Computed values

Ni2CuGa (No. 164) by r²SCAN → density 9.14 g/cm³, energy above competing phases 32 meV/atom, cohesive energy 4.24 eV/atom, states at Fermi level 0.46 per eV per atom
SbAs3Se6 (No. 11), (102) face by r2SCAN+rVV10 → surface energy 0.27 J/m²